Computed values

compound, system, theory, remark, result
SnO2 (amorphous), "one triplet O2 molecule, at one cell's bottleneck, in a ring of 6 Sn and 6 O atoms, centred 1.28 Å from the nearest atom of the undisturbed glass, closest contact O to O 2.15 Å, at the transition state", r²SCAN+rVV10, "a learned potential made the glass; bonds of the glass change; the search can miss sites where the gas takes an electron or reacts; a lower path may be missing; the top is approximate, as no saddle converged", rigid-host harmonic ω_max of the guest 1390 1/cm; 2nd highest harmonic eigenfrequency of the guest with the glass immobilised 480 1/cm; 3rd largest harmonic wavenumber of the guest species with the host immobilized 370 1/cm; 4th highest harmonic frequency from the guest-only partial Hessian 290 1/cm; 5th highest harmonic frequency from the guest-only partial Hessian 220 1/cm
silicon-rich hydrogenated amorphous silicon nitride (SiN:H) with 13% H (modelled as Si52N56H16), "one He atom, at one cell's bottleneck, in a ring of 5 Si and 5 N atoms, centred 1.08 Å from the nearest atom of the undisturbed glass, closest contact He to H 1.72 Å, at the transition state", r²SCAN+rVV10, the glass is a bond-switching model, rigid-host harmonic ω_max of the guest 780 1/cm; 2nd highest harmonic eigenfrequency of the guest with the glass immobilised 510 1/cm
As2Se3 (amorphous), "one CH4 molecule, at one cell's lowest site, centred 2.97 Å from the nearest atom of the undisturbed glass, closest contact H to Se 2.78 Å, at rest", r²SCAN+rVV10, a learned potential made the glass, 13th highest harmonic frequency from the guest-only partial Hessian 160 1/cm; 14th highest harmonic frequency from the guest-only partial Hessian 130 1/cm; 15th highest harmonic frequency from the guest-only partial Hessian 120 1/cm
Na2Si2O5 (amorphous), "one N2 molecule, at one cell's lowest site, centred 2.44 Å from the nearest atom of the undisturbed glass, closest contact N to Na 2.48 Å, at rest", r²SCAN+rVV10, a learned potential made the glass, rigid-host harmonic ω_max of the guest 2510 1/cm; 2nd highest harmonic eigenfrequency of the guest with the glass immobilised 220 1/cm; 3rd largest harmonic wavenumber of the guest species with the host immobilized 210 1/cm; 4th highest harmonic frequency from the guest-only partial Hessian 150 1/cm; 5th highest harmonic frequency from the guest-only partial Hessian 150 1/cm; 6th highest harmonic frequency from the guest-only partial Hessian 90 1/cm
La2Si2O7 (amorphous), "one Kr atom, at one cell's lowest site, centred 2.25 Å from the nearest atom of the undisturbed glass, closest contact Kr to O 2.88 Å, at rest", r²SCAN+rVV10, a learned potential made the glass; bonds of the glass change, rigid-host harmonic ω_max of the guest 130 1/cm; 2nd highest harmonic eigenfrequency of the guest with the glass immobilised 110 1/cm; 3rd largest harmonic wavenumber of the guest species with the host immobilized 50 1/cm
TiSi2O6 (amorphous), "one CO2 molecule, at one cell's bottleneck, in a ring of 1 Ti, 7 Si and 8 O atoms, centred 1.98 Å from the nearest atom of the undisturbed glass, closest contact C to O 2.42 Å, at the transition state", r²SCAN+rVV10, "a learned potential made the glass; for the intact gas, which may also react with the glass", 7th highest harmonic frequency from the guest-only partial Hessian 220 1/cm; 8th highest harmonic frequency from the guest-only partial Hessian 200 1/cm
ZrSiO4 (amorphous), "one H2O molecule, at one cell's bottleneck, in a ring of 4 Zr, 3 Si and 7 O atoms, centred 1.6 Å from the nearest atom of the undisturbed glass, closest contact H to O 1.71 Å, at the transition state", r²SCAN+rVV10, "a learned potential made the glass; for the intact gas, which may also react with the glass", 7th highest harmonic frequency from the guest-only partial Hessian 360 1/cm; 8th highest harmonic frequency from the guest-only partial Hessian 220 1/cm
GeSe (amorphous), "one He atom, at one cell's lowest site, centred 3.37 Å from the nearest atom of the undisturbed glass, closest contact He to Se 3.42 Å, at rest", r²SCAN+rVV10, a learned potential made the glass, rigid-host harmonic ω_max of the guest 130 1/cm; 2nd highest harmonic eigenfrequency of the guest with the glass immobilised 70 1/cm
amorphous MgAl2O4, "one triplet O2 molecule, at one cell's bottleneck, centred 1.03 Å from the nearest atom of the undisturbed glass, closest contact O to Al 1.90 Å, at the transition state", r²SCAN+rVV10, "a learned potential made the glass; bonds of the glass change; the search can miss sites where the gas takes an electron or reacts; for the intact gas, which may also react with the glass; the gas reacts beyond the saddle; the barrier is only a lower bound for its path; the gas is partly an ion, which semilocal DFT favours; some of the gas's spin passes to the glass; a lower path may be missing", rigid-host harmonic ω_max of the guest 1110 1/cm; 2nd highest harmonic eigenfrequency of the guest with the glass immobilised 470 1/cm; 3rd largest harmonic wavenumber of the guest species with the host immobilized 400 1/cm; 4th highest harmonic frequency from the guest-only partial Hessian 290 1/cm; 5th highest harmonic frequency from the guest-only partial Hessian 230 1/cm
Nb2O5 (amorphous), "one H2O molecule, at one cell's bottleneck, centred 2.38 Å from the nearest atom of the undisturbed glass, closest contact H to O 1.65 Å, at the transition state", r²SCAN+rVV10, "a learned potential made the glass; bonds of the glass change; for the intact gas, which may also react with the glass; a lower path may be missing", rigid-host harmonic ω_max of the guest 3640 1/cm; 2nd highest harmonic eigenfrequency of the guest with the glass immobilised 3350 1/cm; 3rd largest harmonic wavenumber of the guest species with the host immobilized 1600 1/cm; 4th highest harmonic frequency from the guest-only partial Hessian 780 1/cm; 5th highest harmonic frequency from the guest-only partial Hessian 640 1/cm; 6th highest harmonic frequency from the guest-only partial Hessian 500 1/cm
Zr2Al2O7 (amorphous), "one Ne atom, at one cell's lowest site, centred 2.55 Å from the nearest atom of the undisturbed glass, closest contact Ne to O 2.61 Å, at rest", r²SCAN+rVV10, a learned potential made the glass, rigid-host harmonic ω_max of the guest 220 1/cm; 2nd highest harmonic eigenfrequency of the guest with the glass immobilised 200 1/cm; 3rd largest harmonic wavenumber of the guest species with the host immobilized 150 1/cm
hydrogenated amorphous SiCN with 21 atomic percent hydrogen (simulated as Si46N32C26H28), "one CH4 molecule, at one cell's bottleneck, in a ring of 10 Si, 6 C and 4 N atoms, centred 1.82 Å from the nearest atom of the undisturbed glass, closest contact H to H 1.73 Å, at the transition state", r²SCAN+rVV10, "the glass is a bond-switching model; for the intact gas, which may also react with the glass", 13th highest harmonic frequency from the guest-only partial Hessian 240 1/cm; 14th highest harmonic frequency from the guest-only partial Hessian 210 1/cm
amorphous InGaZnO4, "one Ne atom, at one cell's lowest site, centred 2.09 Å from the nearest atom of the undisturbed glass, closest contact Ne to O 2.42 Å, at rest", r²SCAN+rVV10, a learned potential made the glass, rigid-host harmonic ω_max of the guest 290 1/cm; 2nd highest harmonic eigenfrequency of the guest with the glass immobilised 120 1/cm; 3rd largest harmonic wavenumber of the guest species with the host immobilized 90 1/cm
LaAlO3 (amorphous), "one N2 molecule, at one cell's bottleneck, in a ring of 2 Al, 2 La and 4 O atoms, centred 1.66 Å from the nearest atom of the undisturbed glass, closest contact N to O 2.46 Å, at the transition state", r²SCAN+rVV10, a learned potential made the glass; bonds of the glass change; a lower path may be missing, rigid-host harmonic ω_max of the guest 2350 1/cm; 2nd highest harmonic eigenfrequency of the guest with the glass immobilised 330 1/cm; 3rd largest harmonic wavenumber of the guest species with the host immobilized 320 1/cm; 4th highest harmonic frequency from the guest-only partial Hessian 240 1/cm; 5th highest harmonic frequency from the guest-only partial Hessian 170 1/cm
amorphous Al3O3N, "one Kr atom, at one cell's bottleneck, centred 2 Å from the nearest atom of the undisturbed glass, closest contact Kr to Al 2.44 Å, at the transition state", r²SCAN+rVV10, "a learned potential made the glass; bonds of the glass change; what the saddle joins is unconfirmed; the top is approximate, as no saddle converged", rigid-host harmonic ω_max of the guest 240 1/cm; 2nd highest harmonic eigenfrequency of the guest with the glass immobilised 180 1/cm